Compound; System; Functional; Remark; Lower limit of the decadic logarithm of the H-covered Co/SiO2 uptake rate ratio at 250 °C; Lower limit of the decadic logarithm of the H-covered Co/SiO2 uptake rate ratio at 350 °C; Upper bound of the common logarithm of the ratio of the uptake rate on H-covered Co to that on SiO2 at 250 °C; Upper bound of the common logarithm of the ratio of the uptake rate on H-covered Co to that on SiO2 at 350 °C
H(1 ML, fcc hollows)/Co(0001) vs. amorphous SiO2 with 4.1 OH nm⁻²; initial uptake of tricarbonyl(trimethylenemethane)ruthenium with no inhibitor, precursor at 10 Pa; transition-state theory on rev-vdW-DF2//r2SCAN+rVV10 (no better than guessing on published processes); "this method missed its lab check on sticking probabilities; first steps on ideal surfaces, not a film's selectivity; one patch of a glass that a learned potential made; the limits are for a further step that takes 1 s or no time; the reference surface relaxed to a lower form; the slab has a lower form; this approach missed its lab check on selectivity; uptake on H-covered Co may be too low"; -15.5; -13.4; -13.1; -9.4